We ran rev-vdW-DF2 on adsorbed cyclo-CH(O)CHCHCHCH on the (10-15) surface of ruthenium and found that its closest O(ads)–Ru(surf) contact is 2.00 Å, its closest C(ads)–Ru(surf) contact is 2.17 Å, its oxygen–carbon bond length in the adsorbate is 1.41 Å and its longest C-C bond length in the adsorbate is 1.54 Å.